According to HSE06 hybrid DFT, Mg<sub>Hf</sub> in monoclinic HfO<sub>2</sub> (defect charge -1, electron spin 1/2, point symmetry ~C1) (remark: this charge is never the stable one) has a total net spin on hafnium atoms of -0.03 electrons, a total net spin on magnesium atoms of 0.00 electrons and a total net spin on oxygen atoms of 1.03 electrons.